In3Ga3Al2N8 (space group C222) by r2SCAN+D3(BJ) => theoretical widest gap in the density of states around E_F 1.484 eV, theoretical energy gap between occupied and unoccupied states 1.484 eV
La2Sc2Bi2P (space group I4/mmm), neutral La vacancy, 35-atom cell, from the pure elements by HSE06 (remark: doubtful: it includes the strain energy of another functional's geometry) => formation energy E_f 2.02 eV
Nb8 Ta1 Ti2, slab cut parallel to the (001) plane, about 12 Å thick (on the ordered crystal's own axes), with Zr for the outermost Nb by PBEsol => average DOS within approximately ±0.2 eV of the Fermi level 1.463 states/eV per atom
Ge2 Pd2 Pt1 (010) (space group Cmc2₁), 20.4 Å film by HSE06 (remark: doubtful: it includes the strain energy of another functional's geometry) => E_surf 1.02 J m⁻²
Al5 Mo1 Ru6 (space group Immm) by HSE06 (remark: doubtful: it includes the strain energy of another functional's geometry) => E_f -0.79 eV per atom
Al1 Cs1 Se2 (001) (space group C2/c), 22.2 Å film by WC => CBM depth below vacuum 2.49 eV
S1 Sb1 Se1 Sn1 Y4 (space group P2/m) by rVV10 => average DOS within approximately ±0.4 eV of the Fermi level 0.323 states/eV per atom
rhombohedral BaBiO3 (space group R-3), (10-10) surface, 7.1 Å film by PBEsol => CBM depth below vacuum 4.16 eV
Cl3 Li1 Mn1 (space group R-3) by LDA => Poisson's ratio (Voigt–Reuss–Hill average) 0.313, v_L (polycrystal) 4.664 km/s, transverse sound velocity v_t of the polycrystalline aggregate 2.434 km/s, Debye temperature derived from elastic moduli 305.8 K
TiZnGa (space group P-6m2), (11-20) surface, 12.5 Å film by HSEsol (remark: doubtful: it includes the strain energy of another functional's geometry) => E_surf 1.68 J m⁻²
Mo3 S3 Se5 V1 (space group P3m1) by rVV10 => average DOS within approximately ±0.4 eV of the Fermi level 0.246 states/eV per atom, spin polarization near E_F -23.48 %, highest spin moment of any atom 0.741 μB
Cu1 O3 Y1 (space group Pbcm), S incorporated on the O sublattice (next to 2 Cu), 1 in 24 by LDA (remark: doubtful: it includes the strain energy of another functional's geometry) => substitutional energy 2.30 eV
ordered Mg₀.₅Cd₀.₅S (space group Cm) by PBEsol => average volume per atom 23.6 Å3/atom
SrMgAu2Zn2 (space group P-3m1), (11-20) surface, 4.5 Å film by rMS-RPBEl (remark: doubtful: it includes the strain energy of another functional's geometry) => E_surf 0.86 J m⁻²
Co4 Ni1 Ru1 (110) (space group Amm2), 6.4 Å film by HSE06 => magnetic moment 1.79 μ_B/atom
CdCl2-type CdBr2 (space group R-3m), sheet, 1 layer by HSE06@PBE => VBM depth below vacuum 7.99 eV
Co4 Hf2 Si4 Zr1 (space group Immm), neutral H in an interstitial position, 33-atom cell by HSEsol => average DOS within approximately ±0.4 eV of the Fermi level 0.395 states/eV per atom
Ag2 Al1 Y1 (110) (space group Fm-3m), 9.5 Å film by LDA (remark: doubtful: it includes the strain energy of another functional's geometry) => E_surf 1.51 J m⁻²
YPtAg (space group Cmcm) by r2SCAN => lattice parameter a 4.534 Å, unit-cell edge length b 9.627 Å, cell parameter along the c axis 5.608 Å, density 10.63 g/cm³, ⟨d_NN⟩ 2.864 Å, minimum atomic pair distance r_min 2.804 Å
Cl5 Li1 Sn2 (space group P1) by PBEsol => theoretical band gap 2.33 eV
VSe (space group Cmcm), Nb substituting for V, 1 in 16 by WC (remark: doubtful: it includes the strain energy of another functional's geometry) => substitutional energy 0.70 eV
Co3Ni5Ge8 (space group Pm), Sb substituting for Ge (site 2 of 8), 1 in 16 by r2SCAN => lattice parameter a 7.934 Å, unit-cell edge length b 3.402 Å, cell parameter along the c axis 7.935 Å, ⟨d⟩ from the doped site to its 8 NNs 2.606 Å, per-atom volume change ΔV/V_0 1.603 %
YSc4In3N8 (space group P2/m), P substituting for N (next to 4 In and 2 Sc), 1 in 16 by GW (G₀W₀@r2SCAN) => theoretical widest gap in the density of states around E_F 1.735 eV, theoretical energy gap between occupied and unoccupied states 1.735 eV
Hf5In2 (space group P-1), Pb substituting for In, 1 in 8 by MACE-MPA-0 (machine-learned potential) => substitutional energy 0.39 eV
D03 Fe₃Ge, Co incorporated on the Ge sublattice, 1 in 8 by r2SCAN+rVV10 => substitutional energy -0.41 eV
In1 S3 Sc1 (space group Cmc2₁), two-dimensional structure, 2 layers by HSE06+D3 => ⟨d_NN⟩ 2.466 Å, z_max − z_min of the atomic positions 16.95 Å, average spacing between neighboring layers 9.730 Å
H4 N4 Ti1 Zr3 (space group I4mm) by PBEsol => reflectivity at 589 nm 33.75 %, refractive index at 589 nm 3.672, imaginary refractive index (589 nm) 0.585, refractive index at 193 nm 2.420, imaginary refractive index (193 nm) 2.040
palmierite-type Sr₃V₂O₈, H incorporated on the O sublattice (2-fold site), 1 in 16 by HSE06 => net spin magnetisation per cell 1 μB, highest spin moment of any atom 0.902 μB
Mg4Ge2SnSiN8 (space group C2) by MACE-MPA-0 (machine-learned potential) => E_f -0.68 eV per atom
At3 Cs1 K2 (10-10) (space group P-3m1), 4.5 Å film by PBEsol => E_surf 0.18 J m⁻²
CrAl3, (0001) film, about 9 Å thick, with In for the outermost Al by PBEsol => average DOS within approximately ±0.2 eV of the Fermi level 0.619 states/eV per atom, spin polarization near E_F 19.10 %, highest spin moment of any atom 2.386 μB
Al1 Mg1 Nb1 Ru1 (space group F-43m), neutral antisite Al on the Nb sublattice, 32-atom cell, from the pure elements by MACE-MPA-0 (machine-learned potential) => formation energy E_f -0.07 eV